Simulation summary

Q: What does PBEsol give for an isolated Zr adatom at the B-type step (triangular microfacet) on Pd(111) (remark: the adatom is metastable, as it's lower once it enters or rearranges the surface; the program warned about an electronic state)?
A: The nearest-neighbour distance to Pd at the foot of the step is 2.49 Å, the Bader atomic charge at the step foot is 1.51 e and the absolute Hirshfeld spin moment at the foot of the step is 0.00 Bohr magnetons.